Computed values

| compound | space group | theory | result |
|---|---|---|---|
| TlZn2GaTe4 | Ama2 | HSE06 | calculated band gap 2.21 eV |
| NaAg3O2 | Ibam | HSE06 | calculated least direct gap 1.78 eV |
| intermetallic Ti₂TcMn | Fm3̄m | PBEsol | volume 13.6 Å³ per atom |
| BLi₃O₅Si | P2₁ | r²SCAN | volume 8.5 Å³ per atom |